1. Y3C2 [R-3c]: DFT-r2SCAN average Bader charge of Y 1.63 e, average Bader charge of C -2.44 e
2. CuMg(SeO4)2 [P21/c]: r2SCAN+U cell volume per atom 12.6 Å3/atom
3. TlBa2YCu2O7 [P4/mmm]: DFT-r2SCAN elastic stiffness C11 226 GPa, elastic stiffness C12 104 GPa, elastic stiffness C13 61.7 GPa, elastic stiffness C33 156 GPa, elastic stiffness C44 47.0 GPa, elastic stiffness C66 84.1 GPa
4. AcAuSi [P63/mmc]: DFT-r2SCAN ΔHf -0.90 eV atom⁻¹